Q: What does r2SCAN meta-GGA give for BaMg5Hg2 (Immm)?
A: The formation energy is -0.28 eV per atom.

Task: estimate the r2SCAN meta-GGA result for paraelectric hexagonal yttrium manganate (P6_3/mmc).
Answer: formation energy -3.01 eV per atom